Computed values

formula & space group & system & functional & atomic volume [A^3/atom] \\
\hline
MnIrCoGe & No. 216 & at 3 GPa & r2SCAN & 12.8 \\
TiVMoIr & No. 216 & - & rMS-RPBEl & 14.4 \\
CaIrRuSi$_2$ & No. 119 & - & PET-OMAD-S (machine-learned potential) & 16.5 \\
TaZn$_3$ & No. 221 & - & PBEsol & 14.5 \\